DFT results

single Pd-for-Cu substitution in the uppermost atomic plane of Cu(100)
functional: rev-vdW-DF2
Pd height above the topmost atoms of the clean surface: 0.15 angstrom
Δr(Pd) relative to the lattice site: 0.15 angstrom
distance between Pd and the closest Cu atom: 2.59 angstrom
q_Bader(Pd): -0.34 e
largest shift in a host atom's position: 0.05 angstrom